DFT results

InGaZnO₄ (amorphous), H atom (neighbours Zn at 1.78 Å (which has 4 O), Zn at 1.84 Å (4 O); nearest O at 2.36 and 2.58 Å) with the most spin in its sphere at an O vacancy holding two H (charge +1; as two H on metals; the missing O was bonded to 2 In, 1 Ga and 1 Zn; nearest metals Ga at 2.1 Å, In at 2.2 Å, Zn at 2.3 Å, In at 2.5 Å and Zn at 3.2 Å); HSE06 on r²SCAN geometries (remark: a learned potential made the glass; the structure isn't a minimum in HSE06; this form is never the stable one in HSE06); ¹H isotropic hyperfine parameter a: 849 MHz; smallest-magnitude principal value of the ¹H hyperfine tensor: 847 MHz; ¹H HFCC (intermediate-magnitude principal component): 850 MHz; ¹H HFCC (largest-magnitude principal component): 851 MHz